Simulation summary

LDA gives neutral P on the B site (next to 5 B and 1 P) in rhombohedral B6P (R-3m) (P-rich limit, 28-atom supercell) (remark: doubtful: it includes the strain energy of another functional's geometry) a formation enthalpy of 4.5 eV.